{"compound": "hydroxylated monoclinic HfO2(-111), with 2.3 terminal OH and 2.3 bridging OH per nm²", "system": "reaction Ru(tmm)(CO)3 → RuC7H6O3* (in which the surface's O-H bond parts; Ru(tmm)(CO)3 = tricarbonyl(trimethylenemethane)ruthenium) at a full inhibitor layer of (dimethylamino)trimethylsilane (bound by SiMe3(NMe2) + H* → SiC3H9* + C2H7N; 3.1 per nm²), less one molecule per cell,, 1.31 nm² cell, gas at 10 Pa", "method": "transition-state theory on r²SCAN+rVV10", "remark": "not checked against measurements; the reference layer relaxed to a lower form; with estimated vibrations", "E_a(from adsorbed state, 250 °C) in the Arrhenius rate law [eV]": 0.92, "log₁₀ of the Arrhenius prefactor for the surface reaction starting from the adsorbed state, in s⁻¹, at 250 °C": 13.1, "log10 of the rate constant from the adsorbed state in s⁻¹ at 250 °C": 4.2, "log10 of the back-reaction rate constant in s⁻¹ at 250 °C": 4.9, "log10 of the forward rate per site in s⁻¹ at 250 °C, ignoring the reverse reaction": -4.9}
{"compound": "α-cristobalite SiO₂(101) surface with 4.9 Si-H groups per nm²", "system": "reaction Si-H* + RuCp2 → Si-Ru(C5H5)* + CpH (RuCp2 = bis(cyclopentadienyl)ruthenium), 1.63 nm² surface unit cell, gas-phase pressure of 10 Pa", "method": "transition-state theory on optB88-vdW//r²SCAN+rVV10", "remark": "r2SCAN+rVV10 missed its lab check on sticking probabilities", "E_a(from adsorbed state, 250 °C) in the Arrhenius rate law [eV]": 2.21, "log10 of the rate constant from the adsorbed state in s⁻¹ at 250 °C": -7.8, "log10 of the back-reaction rate constant in s⁻¹ at 250 °C": 11.8, "log10 of the fraction of impinging molecules that react at 250 °C": -20.6}